Simulation summary

Crystal  Symmetry  Case  Functional  Remark  Result
Fm-3m Au(100) on Pnma NdScO3(101), fit 3  -  -  r2SCAN+rVV10  this method failed a lab check: work of separation  work of separation 1.28 J/m²
Ni8SiP2  Immm  -  DFT (r2SCAN)  -  bulk modulus 215 GPa
Hf2NiGa3  R-3m  partner: Mg(0001)  r2SCAN+rVV10  -  work of adhesion to Mg(0001) by r2SCAN+rVV10 2.10 J/m²; wetting ratio with Mg(0001) by r2SCAN+rVV10 1.484
GaP0.8125Sb0.1875/Al0.875Ga0.125As0.875P0.125 heterojunction (substrate: GaAs(001))  -  -  HSE06 with spin–orbit coupling  -  electron barrier from the first layer into the second -0.0610 eV; hole barrier from the first layer into the second 0.562 eV; computed first layer's gap 1.46 eV; computed second layer's gap 1.96 eV
Al0.1875Ga0.8125N/In0.1875Al0.0625Ga0.75N heterojunction (substrate: Al0.1875Ga0.8125N(10−10))  -  -  HSE06 with spin–orbit coupling  this method failed a lab check: barrier for holes  hole barrier from the first layer into the second -0.279 eV
In0.25Ga0.75Sb/In0.0625Al0.9375Sb on InAs(001)  -  -  HSE06 with spin–orbit coupling  -  electron barrier from the first layer into the second 0.495 eV; hole barrier from the first layer into the second 0.459 eV; computed first layer's gap 0.411 eV; computed second layer's gap 1.37 eV
interface between CoAl(110) and Al2O3(01−12) (corundum structure)  -  -  r2SCAN+rVV10 with HSE06 band edges  -  electron barrier 3.92 eV
AuSn(10-10) covered by SrGa4(101)  -  -  r2SCAN+rVV10  -  work of separation 1.62 J/m²; shortest distance across 2.76 Å; contact potential -2.08 eV